AlN (P63mc), ordered Mn-for-Al substitution (1 per 8 Al sites), B4 parent lattice, cell formula Al7MnN8, cell symmetry P3m1, total charge 0, tensile axis [0001], uniaxial stress conditions / PBEsol / true tensile stress at 15% strain 36.9 GPa / true tensile stress at 17.5% strain 38.5 GPa / true tensile stress at 18.8% strain 38.4 GPa
C (Fd-3m), under a constant hydrostatic tension of 2 GPa, in tension along [111], other stresses relaxed, stress and strain counted from the hydrostatic state / RPBE / true tensile stress at 1% strain 10.9 GPa / true tensile stress at 2.5% strain 25.8 GPa / true tensile stress at 5% strain 46.9 GPa / true tensile stress at 7.5% strain 62.9 GPa / true tensile stress at 10% strain 73.4 GPa / true tensile stress at 12.5% strain 77.0 GPa
Si (Fd-3m), ordered Al-for-Si substitution (1 per 16 Si sites), F-43m Si15Al cell, zero net charge, [111] tensile loading, transverse and shear stresses relaxed / PBEsol / true tensile stress at 15% strain 18.0 GPa / true tensile stress at 17.5% strain 19.0 GPa / true tensile stress at 20% strain 19.1 GPa / true tensile stress at 22.5% strain 18.4 GPa
Cu (Fm-3m), under a constant hydrostatic pressure of 4 GPa, in tension along [100], other stresses relaxed, stress and strain counted from the hydrostatic state / r2SCAN (remark: past the first instability in r2SCAN) / true tensile stress at 25% strain 27.6 GPa / true tensile stress at 27.5% strain 29.1 GPa / true tensile stress at 30% strain 30.3 GPa / true tensile stress at 32.5% strain 31.1 GPa / true tensile stress at 35% strain 31.7 GPa / true tensile stress at 37.5% strain 31.9 GPa